| Compound | Symmetry | System | Theory | V/N [Å3/atom] |
|---|---|---|---|---|
| Pt₃S₂Se₄ | No. 156 | under biaxial strain of +0.5% in the (0001) plane | PBE+D3(BJ) | 18.9 |
| ZnMg₃O₄ | No. 47 | uniaxial strain ε = -3% along [100] | DFT (PBEsol) | 9.3 |